Computed values

At the r2SCAN level, the silicon-oxygen pair (Si_N–O_N) in β-trisilicon tetranitride (No. 176) (N site (3 × Si, 1.73–1.74 Å), q = 0) (remark: such values missed their lab check) shows an initial-state chemical shift of the nitrogen 1s binding energy, referenced to the perfect lattice, for the atom with the higher value of 2 distinct kinds lying 3.8 Å from the centre of the defect of 0.05 eV, an initial-state N 1s BE shift vs. pristine bulk (one atom, 3.9 Å from defect center) of 0.31 eV, an initial-state N 1s BE shift vs. pristine bulk (one atom, 4.1 Å from defect center) of 0.19 eV and an initial-state N 1s BE shift vs. pristine bulk (one atom, 4.6 Å from defect center) of 0.10 eV.